At the HSE level, Mg10N4SeS3 (P1) shows a formation energy from the elements of -0.99 eV/atom.
According to GGA-PBEsol, Ag4Pb (C2/m) (remark: doubtful: the cells may differ in a second way, such as a distortion that only some of them made, so their differences needn't come from the stated change) has an incompressibility of 90 GPa.
At the GGA-PBEsol level, BaZnInGa2 (Imm2) shows a volume per atom of 23.0 Å^3/atom.
At the r²SCAN level, LaY2ScP4 (Cmmm) shows a volume per atom of 23.0 Å^3/atom.
According to GGA-PBEsol, MnFe4Pt3 (Pm) (+2% biaxial strain in the (001) plane) has a net magnetization of 0.00 μ_B/atom.
At the r²SCAN level, Y2FeO4 (I4/mmm) (at 4 GPa) shows a dilatation ΔV/V of -2.178 %.
According to PBEsol+D3(BJ), HAlSeO5 (C2/c) has an electron band mass of 0.50 m0.
At the HSE level, Cd3S2Se (R3m) shows a calculated smallest direct gap of 1.726 eV and a m_h* (harmonic average over directions) of 0.380 m0.
At the HSE level, UGeS (I4/mmm) (remark: doubtful) shows a single-crystal elastic constant C44 of 66.98 GPa, a Poisson's ratio (Hill) of 0.230, a v_L (polycrystal) of 4.719 km/s, an isotropic aggregate V_S of 2.796 km/s and a Debye temperature Θ_D from the average sound velocity of 336.9 K.
According to MACE-MPA-0 (machine-learned potential), TiNi4Sn3 (I4/mmm) has a single-crystal elastic constant C11 of 164.8 GPa, a single-crystal elastic constant C12 of 94.91 GPa, a single-crystal elastic constant C13 of 98.69 GPa, a single-crystal elastic constant C33 of 127.1 GPa and a single-crystal elastic constant C44 of -28.78 GPa.
At the LDA level, Cr7Ge (Pm-3) shows a DOS near E_F (about ±0.2 eV) of 0.984 states/eV per atom.
According to GGA-PBEsol, Bi2Si2O7 (Fd-3m) has a volume per atom of 11.0 Å^3/atom.